First-principles data

[GGA-PBEsol] SiTa (space group P63/mmc) (remark: doubtful: the cell is unstable against strain in DFT): elastic stiffness c11 = 145.2 GPa, elastic stiffness c12 = 230.6 GPa, elastic stiffness c13 = 182.8 GPa, elastic stiffness c33 = 338.2 GPa, elastic stiffness c44 = 140.5 GPa
[PET-OMat-S (machine-learned potential)] MoCo2Nb (space group P4mm): elastic stiffness c11 = 231.0 GPa, elastic stiffness c12 = 232.4 GPa, elastic stiffness c13 = 155.3 GPa, elastic stiffness c33 = 282.6 GPa, elastic stiffness c44 = 74.80 GPa
[MACE-MPA-0 (machine-learned potential)] SnNaP (space group P4/nmm): elastic stiffness c11 = 16.43 GPa, elastic stiffness c12 = 46.52 GPa, elastic stiffness c13 = 29.62 GPa, elastic stiffness c33 = 71.36 GPa, elastic stiffness c44 = 0.29 GPa
[GFN1-xTB (tight binding)] Pt: elastic stiffness c11 = 198.9 GPa, elastic stiffness c12 = 190.8 GPa, elastic stiffness c44 = -28.25 GPa [lab value: C11 = 347 GPa (fcc), C12 = 250.7 GPa (single crystal, 300 K), C44 = 76.5 GPa (single crystal, 300 K)]
[MACE-MPA-0 (machine-learned potential)] Pd8Ge3Si (space group P-6m2): elastic stiffness c11 = 166.4 GPa, elastic stiffness c12 = 219.1 GPa, elastic stiffness c13 = 109.9 GPa, elastic stiffness c33 = 139.6 GPa, elastic stiffness c44 = 24.28 GPa
[PET-MAD-S 1.6 (machine-learned potential)] NaBr2Cl (space group P4/mmm): elastic stiffness c11 = 31.16 GPa, elastic stiffness c12 = 8.59 GPa, elastic stiffness c13 = 0.59 GPa, elastic stiffness c33 = 59.45 GPa, elastic stiffness c44 = -2.73 GPa
[PET-OMat-S (machine-learned potential)] Li4NBr (space group P-43m) (remark: doubtful: the cell is unstable against strain in DFT): elastic stiffness c11 = 15.07 GPa, elastic stiffness c12 = 17.76 GPa, elastic stiffness c44 = 5.91 GPa
[PET-OMat-S (machine-learned potential)] NiRhRuCu (space group F-43m): elastic stiffness c11 = 144.2 GPa, elastic stiffness c12 = 240.2 GPa, elastic stiffness c44 = 105.5 GPa
[GGA-PBE] HgPb3Se4 (space group R-3m) (remark: doubtful: the cell is unstable against strain in DFT): elastic stiffness c11 = 40.01 GPa, elastic stiffness c12 = 69.91 GPa, elastic stiffness c13 = 37.65 GPa, elastic stiffness c33 = 68.18 GPa, elastic stiffness c44 = -36.18 GPa
[r²SCAN] TlRbH2 (space group P4/mmm), on the lattice of CsRbH2: elastic stiffness c11 = 31.60 GPa, elastic stiffness c12 = -4.65 GPa, elastic stiffness c13 = -6.16 GPa, elastic stiffness c33 = 37.95 GPa, elastic stiffness c44 = -18.18 GPa
[PET-OMAD-S (machine-learned potential)] TiCa2GeAs4 (space group I-4): elastic stiffness c11 = 106.3 GPa, elastic stiffness c12 = 56.88 GPa, elastic stiffness c13 = 30.91 GPa, elastic stiffness c33 = 30.19 GPa, elastic stiffness c44 = 2.40 GPa
[PET-OMAD-S (machine-learned potential)] TaYS2 (space group R-3m): elastic stiffness c11 = 141.2 GPa, elastic stiffness c12 = 136.7 GPa, elastic stiffness c13 = 110.5 GPa, elastic stiffness c33 = 162.9 GPa, elastic stiffness c44 = 90.87 GPa